Computed values

formula & symmetry & case & theory & remark & result \\
\hline
structurally amorphous Ta$_{72}$Al$_{18}$C$_{10}$ & - & amorphized by a melt-quench cycle & GGA-PBEsol & a learned potential made the glass & smallest distance between two carbon atoms 2.93 Å; separation of the closest C–Al pair 2.01 Å; separation of the closest C–Ta pair 2.06 Å; smallest distance between two aluminum atoms 2.48 Å; separation of the closest Al–Ta pair 2.53 Å; smallest distance between two tantalum atoms 2.50 Å \\
a-InGaO (In:Ga = 1:5) & - & O atom (bonded to 3 Ga; 3.54 Å from the defect) at an O vacancy (charge +2; the missing O was bonded to 1 In and 2 Ga; nearest metals Ga at 1.7 Å, Ga at 2.3 Å, In at 2.5 Å, Ga at 3.0 Å and Ga at 3.2 Å) & HSE06 on r2SCAN geometries & such values missed their lab check; a learned potential made the glass & ¹⁷O C_Q 5.33 MHz \\
a-GaZnO (Ga:Zn = 5:1) & - & Ga atom (bonded to 4 O; to 5 O without the defect; 3.14 Å from the defect) at interstitial H (charge +1; as a hydroxyl; nearest metals Ga at 2.4 Å, Ga at 2.5 Å, Ga at 2.7 Å, Ga at 3.1 Å and Ga at 3.4 Å) & r2SCAN meta-GGA & not checked against measurements; a learned potential made the glass; includes a lasting rearrangement of the glass; without the cell's charged background, about 0.2 eV higher per unit of positive charge; with the core hole its sign may differ & initial-state Ga 1s core-level binding energy shift relative to the Ga average in the defect-free film 0.35 eV; initial-state Ga 1s core-level shift (CLS) from the same atom's binding energy in the pristine structure 0.06 eV \\
H$_{2}$O* → OH* + H* on Rh(211) with 1.7 hfac ligands per nm² preadsorbed & - & 1.78 nm² cell, hfac: hexafluoroacetylacetonate & r2SCAN+rVV10//rev-vdW-DF2 & the same calculation in rev-vdW-DF2 missed its lab check on clean surfaces' barriers; the layer has a lower arrangement that the search missed; counts from the reactant's rearranged layer; the search may have missed a lower arrangement of the layer; the slab's lower magnetic state isn't used & activation energy of the reverse reaction from the separately adsorbed products 1.30 eV \\
hydroxylated m-HfO$_{2}$($\bar{1}$11) surface (OH coverage: 2.3 nm⁻² terminal, 2.3 nm⁻² bridging) & - & band of the rock of CH3 bonded to C (mixed with the twist of CH2 bonded to C and Ga; bend of OH bonded to Ga and Hf; 4 modes per cell) at the reacting site after the step O-H* + GaEt3 → O-GaEt2* + C2H6, 1.3 nm² supercell & r2SCAN+rVV10 & such values missed their lab check in r2SCAN+rVV10; the product may have lower forms & intensity-weighted average harmonic wavenumber 952 cm-1; harmonic frequency with H replaced by D 705 cm-1 \\
atomic H on the Si-terminated hexagonal MoSi2(10-11) surface & - & 1.4 H atoms/nm², most stable site & BEEF-vdW on rescaled rev-vdW-DF2 geometries & the same calculation in rev-vdW-DF2 missed its lab check on pure metals & adsorption energy of H relative to ½ H$_{2}$(g) (negative = exothermic) -0.33 eV \\
MoP & P$\bar{6}$m2 & Zn$_{i}$ diffusion & RPBE on r2SCAN geometries & not checked against measurements & E$_{m}$ (3D) 1.46 eV; highest saddle-point energy along the Zn diffusion path relative to bulk Zn 6.05 eV \\
initial complex of ScH$_{2}$Cl with BH$_{3}$ on the gas-phase ligand-exchange pathway to ScH$_{3}$ + BH$_{2}$Cl & - & spin singlet & ωB97X-D3(BJ) & - & B-Cl internuclear distance for the bond formed in going from reactants to products 4.13 Å; B-Cl Mayer bond order (bond formed by the reaction) 0.00 \\
otherwise adsorbate-free Si(001)-(2×1) & - & reaction SiH2Cl* → SiHCl* + H* (decomposition of an adsorbed fragment; the group's H moves to a surface Si atom that is three or more bonds from its site, and its Si atom bonds to a surface Si atom that is two bonds from its site) at the two atoms of one dimer (Si-SiH2Cl and Ge-Cl), surface cell area 2.36 nm² & RPBE//r2SCAN+rVV10 & not checked against measurements; a bare dimer is flat rather than buckled in some state; the reference surface relaxed to a lower form & ΔE to the best-site product found -0.77 eV \\
O on N's site with added H near the interface of Si3N4 on the polar faces of GaN & - & Si$_{3}$N$_{4}$/GaN interface 2, nitrogen-polar (000$\bar{1}$) orientation of the GaN, 6.0 Å into the GaN & HISS & one site in one model; one charge is only metastable; the same calculation in HSE06 missed its lab check & +2/+1 CTL relative to the GaN VBM 4.51 eV \\
CH$_{3}$CH(CH$_{3}$)OH(ads) → CH$_{3}$CH(CH$_{2}$)OH(ads) + H(ads) on MeCp-covered Ir(111) (1.9 MeCp/nm²) & - & 1.61 nm² surface supercell & RPBE//rev-vdW-DF2 & the reactant is unbound in this method, so this means little & activation barrier relative to the adsorbed reactant 1.42 eV \\
antiferrodistortive SrTiO$_{3}$ & - & point defect Ru$_{Ti}$, N↑ − N↓ equivalent to 3 μB at q = +1 and 2 μB at q = 0 & r2SCAN meta-GGA & depends on the cell's size; may include a distortion of the host itself; such values missed their lab check & emission linewidth at 0 K for hole capture by the 0 charge state 0.49 eV \\
4H-SiC with a nitrided SiO$_{2}$ dielectric on its polar faces & - & Si atom (bonded to 3 O at 1.63 to 1.64 Å and 1 Si at 2.56 Å; 1.4 Å from the defect's centre; 4.1 Å into the amorphous SiO2 from the interface at the C face (000-1) of 4H-SiC) at an O vacancy (charge 0; 5.4 Å into the amorphous SiO2 from the interface at the C face (000-1) of 4H-SiC) in a stack & HSE06 hybrid DFT & one small model of the interface & ground-state intrinsic atomic orbital (IAO) charge on the silicon atom 1.40 e \\
GaSb & - & point defect Cu$_{Ga}$, charge-state-specific ground-state geometry & HSE06 hybrid DFT & not checked against measurements & V$_{rel}$ (q = -1, E$_{F}$ = VBM) -7.9 Å^3; defect relaxation volume in charge state -1 at E$_{F}$ = E$_{CBM}$ -32.5 Å^3; formation energy shift per percent of tensile biaxial (001) strain, q = -1, at E$_{F}$ = E$_{V}$ 31 meV/%; strain sensitivity of the defect formation energy under [110] uniaxial tensile stress, signed minimum over orientations (q = -1, Fermi level at VBM) -7 meV/%; strain coefficient of the formation energy (tension positive) for uniaxial loading along [110] with free lateral relaxation, most positive over orientations, charge -1, Fermi level at E$_{V}$ 37 meV/% \\
near-interface V_Ga for Si$_{3}$N$_{4}$ on polar-face Al$_{0.25}$Ga$_{0.75}$N & - & depth 5.8 Å into Al$_{0.25}$Ga$_{0.75}$N from interface 1 (metal-face Al$_{0.25}$Ga$_{0.75}$N(0001)/Si$_{3}$N$_{4}$ interface), bonded to 4 N & HISS & one site in one model; the same calculation in HSE06 missed its lab check & 0/-1 CTL relative to the Al$_{0.25}$Ga$_{0.75}$N VBM 1.95 eV; -1/-2 CTL relative to the Al$_{0.25}$Ga$_{0.75}$N VBM 2.54 eV; -2/-3 CTL relative to the Al$_{0.25}$Ga$_{0.75}$N VBM 2.93 eV \\
bare α-Al2O3(0001) & - & reaction AlMe2* → AlMe* + Me* (further dissociation; following AlMe3 → AlMe2* + Me*; the grafted Al is bonded to three O of the surface), 1.37 nm² cell & RPBE//r2SCAN+rVV10 & not checked against measurements; other bonds change too & energy change of the reaction -0.59 eV \\